PET-OMat-S (machine-learned potential) predicts that tetragonal CrAl8 (001) (I4/mmm) (7.8 Å film) has a surface energy per unit area of 1.1 J/m².